PBEsol ΔSCF on r2SCAN+rVV10 geometries gives a C atom (bonded to 3 H and C; one of 2 alike) of intact adsorbed iPrOH on bare (10-10) face of GaN (1.01 nm⁻² coverage) (remark: not checked against measurements; at best metastable, as a reacted form is lower) a core-level C 1s binding-energy shift (relative to C bonded to 3 H and C in gaseous iPrOH, a mean over 2 such atoms) of -0.71 eV. TASK on r2SCAN geometries gives the F-43m BP host with germanium incorporated at 1.56% of the boron lattice positions (6.7×10²⁰ cm⁻³) (neutral dopants on a regular lattice, r2SCAN cell of the dopant-free crystal, SOC off) (remark: not checked against measurements) a number of free electrons per dopant of 1. r2SCAN predicts that ZnO (P63mc) with Nb on 1.39% of the Zn sites (5.9×10²⁰ cm⁻³) (periodic array of neutral dopants, at the undoped r2SCAN lattice, a competing form, site symmetry 3m) (remark: not checked against measurements) has an energy relative to the preferred form with site symmetry m of 0.13 eV, a mean nearest-neighbor distance of Nb of 1.986 Å, a shortest nearest-neighbor distance of Nb of 1.967 Å, a longest nearest-neighbor distance of Nb of 2.044 Å, a displacement of Nb from the lattice site of 0.28 Å and a magnetic moment per dopant of 1.3 μB. r2SCAN+rVV10 predicts that an F atom (bonded to Mo; F-Mo 1.83 Å; one of 2 alike) of intact adsorbed MoF6 on β-phase Ga2O3 (010) facet with a hydroxyl layer of 5.8 terminally bound and 5.8 bridge-bonded OH per nm² (0.73 nm⁻² coverage) (remark: at best metastable, as a reacted form is lower; a bond of the surface opens) has a height above the adsorbate-free surface's top heavy atom of 0.9 Å. r2SCAN+rVV10 gives the reaction AlCl3(g) → AlCl2* + Cl* (dissociative adsorption) at two bonded surface atoms (bare Ge and bare Ge) on Ge(110) surface with its remaining dangling bonds terminated by H (1.36 nm² surface cell) a Al-Ge distance at the transition state (a bond that the reaction forms) of 2.44 Å, a Cl-Ge distance at the transition state (a bond that the reaction forms) of 2.23 Å, a Al-Cl distance at the transition state (a bond that the reaction breaks) of 3.55 Å and a lower bound on the transition state's imaginary frequency of 25 cm-1. r2SCAN predicts that an iron substitutional on carbon in Mo2C (space group Pbcn) (remark: not checked against measurements) has a solution energy (against bulk Fe and diamond) of 4.40 eV. r2SCAN predicts that an O atom (bonded to 2 Ga and 2 Zn; 2.64 Å from the defect) at interstitial H (charge -1; as H on metal; nearest metals Zn at 1.7 Å, Zn at 1.9 Å, In at 2.3 Å, Ga at 2.4 Å and Zn at 3.1 Å) in amorphous In-Ga-Zn oxide (In:Ga:Zn = 5:1:3) (remark: such values missed their lab check; a learned potential made the glass; usually not the lowest form at this charge) has a quadrupole coupling C_Q of ¹⁷O of 2.97 MHz and a field-gradient asymmetry η of 0.17. r2SCAN on r2SCAN+rVV10 geometries gives the reaction Si-O + CH3OH → Si-OCH3 + H-O of one molecule with one Si-O bond in organosilicate glass (SiCOH) with CH3/Si = 1 (Si22C22O33H66 model) (attack on Si bonded to 3 O and 1 C, cleaving one typical 1.63 Å bond to O that bridges 2 Si at 130°) (remark: not checked against measurements; the glass is a bond-switching model) an energy of the molecule beside the bond before it reacts (relative to the free gas and the empty glass) of -0.17 eV. r2SCAN predicts that an In atom (with a share of the trapped electrons; neighbours O at 2.16, 2.18, 2.25, 2.44 and 2.52 Å; nearest metal In at 3.24 Å; 2.05 Å from the defect) at an O vacancy (charge 0; the missing O was bonded to 4 In; nearest metals In at 1.8 Å, In at 2.0 Å, In at 2.4 Å, In at 2.6 Å and In at 3.3 Å) in amorphous In-Ga mixed oxide with a molar In-to-Ga ratio of 3:1 (remark: not checked against measurements; a learned potential made the glass; it may ionize in a larger cell; with the core hole its sign may differ) has an initial-state In 1s binding-energy shift (relative to its element's mean in the defect-free film) of 0.69 eV and an initial-state In 1s binding-energy shift (relative to the same atom without the defect) of 0.23 eV. B3LYP-D4/C-PCM with no outer waters gives Mg(C6H5O7)(OH)(H2O)2²⁻ (aq) (octahedral, singlet, ligand bound by 1 alcohol OH and 2 carboxyl O, protonated at coordinated alcohol O; ligand, in any protonation state: citrate) a highest harmonic wavenumber of 3841 cm-1. transition-state theory on r2SCAN+rVV10 predicts that the reaction CH4(g) + H* → CH3* + H2(g) (exchange with a surface group; the two bonds swap partners) at a surface Si atom on 3C-SiC(001) 2×1 covered by H (1.52 nm² surface cell) (remark: not checked against measurements) has a log10 of the rate of crossing the barrier in s⁻¹ (from the gas at 1 Torr, per free site, 1100 °C) of -8.1, a log10 of the rate of crossing the barrier in s⁻¹ (from the gas at 1 Torr, per free site, 1350 °C) of -6.2 and a log10 of the rate of crossing the barrier in s⁻¹ (from the gas at 1 Torr, per free site, 1600 °C) of -4.8. ωB97X-D3(BJ) predicts that gaseous NiF(iPr-amd) (name: (N,N'-diisopropylacetamidinato)fluoronickel) has a Hirshfeld charge on the Ni atom of 0.41 e, a Hirshfeld charge on the F atom of -0.37 e, a Hirshfeld charge on the N,N'-diisopropylacetamidinato ligand of -0.04 e, a Hirshfeld spin population on the Ni atom of 1.67, a Hirshfeld spin population on the F atom of 0.10 and a Hirshfeld spin population on the N,N'-diisopropylacetamidinato ligand of 0.23.